Simulation summary

1. amorphous Ga-Zn oxide (Ga:Zn = 2:1), O atom (bonded to 1 Ga and 2 Zn; 3.10 Å from the defect) at interstitial H (charge -1; as H on metal; nearest metals Ga at 1.6 Å, Zn at 2.1 Å, Zn at 2.8 Å, Ga at 2.9 Å and Zn at 3.5 Å): LAK on r²SCAN geometries (remark: such values missed their lab check; a learned potential made the glass; usually not the lowest form at this charge; includes a lasting rearrangement of the glass) ¹⁷O NMR quadrupolar coupling parameter C_Q 5.31 MHz
2. amorphous gallium zinc oxide with an atomic Ga:Zn ratio of 1:1, Zn atom (neighbours O at 1.87, 1.92, 2.02 and 2.08 Å; nearest metal Zn at 2.69 Å; 2.59 Å from the defect) at interstitial H (charge +1; as a hydroxyl; nearest metals Zn at 2.3 Å, Zn at 2.4 Å, Zn at 2.4 Å, Zn at 2.6 Å and Ga at 3.6 Å): r2SCAN (remark: such values missed their lab check; a learned potential made the glass) QCC C_Q for Zn-67 20.1 MHz, quadrupolar asymmetry parameter η_Q 0.80
3. H transfer to the surface (Si₂H₆* → SiH₃SiH₂* + H*) on the Si-terminated NbSi₂(10-12) slab with a preadsorbed Br layer of 6.5 atoms nm⁻², A = 1.53 nm²: optB88-vdW//rev-vdW-DF2 (remark: the same calculation in rev-vdW-DF2 missed its lab check on clean surfaces' barriers; the saddle has no imaginary mode on a rigid slab; the surface itself rearranges; any barrier to entering the layer is left out; DFT didn't follow the whole path) TS energy vs. gas-phase reactant 0.36 eV
4. slab of W(110) with preadsorbed O (0.50 ML, 2×1 pattern, threefold hollow positions) and 3.5 F atoms subsequently adsorbed per nm², reaction HF(g) → F(surface) + 1/2 H2(g), cell area 1.13 nm²: rev-vdW-DF2//r²SCAN+rVV10 (remark: r2SCAN+rVV10 missed its lab check) mean reaction energy between zero coverage and this coverage -1.05 eV
5. bixbyite In₂O₃ (Ia-3), Zr_In-Zn_In pair, charge +1, spin 1/2, on the In site with 6 O at a mean 2.19 Å and the In site with 6 O at a mean 2.19 Å, about C1 symmetry, nucleus: In with 6 O at 2.14 to 2.27 Å, 2.27 Å from the atom with the most spin: r²SCAN on HSE06 geometries (remark: the isotropic part lacks core polarization) ¹¹⁵In isotropic hyperfine constant -57.7 MHz, b(¹¹⁵In) (A∥ = a + 2b) -1.92 MHz
6. MoP (P-6m2), interstitial Ni diffusion: r2SCAN net Bader charge of the Ni atom in the transition state -0.09 e, Ni magnetic moment at the saddle point 0 Bohr magnetons, transition-state relaxation volume 13.7 Å3, d_min(Ni-Mo) at the TS 2.20 Å, d_min(Ni-P) at the TS 2.42 Å
7. gallium-doped Si₃Ge (P-4m2) containing 2.5×10²⁰ cm⁻³ of substitutional Ga_Si (0.694% of that sublattice), ordered-alloy crystal, periodically repeated neutral dopant, C2v site next to 2 Si and 2 Ge, fixed undoped r2SCAN cell, no spin–orbit coupling: LAK on r²SCAN geometries (remark: the same calculation in HSE06 missed its lab check; another form is close in energy, and other methods may prefer it) calculated Δ(E_C − E_V) on doping for the host-like band edges -0.049 eV
8. orthorhombic antipolar polymorph of Hf₀.₅Zr₀.₅O₂ with Pbca symmetry, polar-phase (101) in-plane lattice, ε_∥ = +2%, this phase in its lowest-energy epitaxial orientation, single quasirandom Hf₁₆Zr₁₆O₆₄ supercell: PBEsol (remark: not checked against measurements) shortest pseudocubic lattice parameter 5.037 Å, second-longest pseudocubic lattice parameter 5.135 Å, largest of the three pseudocubic cell lengths 5.264 Å
9. an extra Ge atom in amorphous Ti42Si8N50, relaxed from the largest voids, mean over sites: RPBE on r²SCAN geometries (remark: the same calculation in r2SCAN missed its lab check; a learned potential made the glass; an estimate, as the glass settled further at some sites; the glass settled further at some sites; other atoms move most in some hops; single hops understate the barrier to diffusion) E_sol(TS) of the lowest-barrier hop, ref. bulk Ge 2.51 eV
10. low-density non-crystalline InGaZnO₄ (mass density 5.24 g/cm³), O atom (neighbours Ga at 1.75 Å (which has 3 O), Ga at 1.90 Å (4 O), Zn at 1.96 Å (4 O); 2.95 Å from the defect) at an O vacancy (charge +2; the missing O was bonded to 2 In and 1 Ga; nearest metals In at 2.4 Å, Ga at 2.5 Å, In at 2.6 Å, Ga at 3.2 Å and In at 3.4 Å): r²SCAN with half a core hole (remark: such values missed their lab check; a learned potential made the glass) O K-edge XANES onset shift (same atom, with defect minus without) -1.41 eV, shift in the center of gravity of the O K-edge absorption relative to the same atom without the defect -0.12 eV
11. amorphous In-Ga oxide (In:Ga = 1:1), Ga atom (bonded to 4 O; 3.22 Å from the defect) at an O vacancy holding one H (charge -1; as H on metal; the missing O was bonded to 1 In and 2 Ga; nearest metals Ga at 1.6 Å, Ga at 1.6 Å, In at 2.3 Å, In at 3.4 Å and Ga at 3.6 Å): LAK on r²SCAN geometries (remark: such values missed their lab check; a learned potential made the glass; metals trap two of the electrons, and in HSE06 such forms are almost never as stable as charge +1) C_Q (e²qQ/h) of ⁷¹Ga 15.9 MHz
12. the reaction Al(CH3CH(CH2)CH3)2* + Ni(tmeda)Cl2* → Al(CH3CH(CH2)CH3)2Cl* + Ni(tmeda)Cl* on Al-terminated NiAl(100), tmeda: tetramethylethylenediamine: optB88-vdW//rev-vdW-DF2 (remark: the same calculation in rev-vdW-DF2 missed its lab check; the saddle has no imaginary mode on a rigid slab; the barrier may be far too high, as the path may not begin at the reactant's lowest pose) activation energy relative to the separately adsorbed reactants 0.94 eV